Simulation summary

Formula; Case; Theory; Remark; Barrier height measured from the adsorbed state [eV]; Transition state energy with respect to the separated reactants [eV]; Reverse activation barrier, E_a,rev [eV]; Effective barrier, defined as the largest rise from any state to a later state [eV]
Si(111) terminated with one H per outermost Si atom; etch step (*Si)3SiH + NH3(g) → (*Si)2SiH(NH2) + *SiH (NH3 breaking the Si-Si back bond), A = 1.15 nm² per surface cell; ωB97M-V//r2SCAN+rVV10 with a CCSD(T) cluster correction; r2SCAN+rVV10 missed its lab check on barriers; 2.01; 1.89; 1.23; 2.01